DFT results

tetragonal ordered Cd0.25Hg0.25Zn0.5S in P-42m, shear strain of +5.4% between the [110] and [001] directions; GGA-PBEsol; minimum optical phonon frequency ω_min at the Γ point (imaginary modes negative) 41.28 1/cm
tetragonal SrNiSi in P4/nmm; GGA-PBEsol; minimum optical phonon frequency ω_min at the Γ point (imaginary modes negative) 86.50 1/cm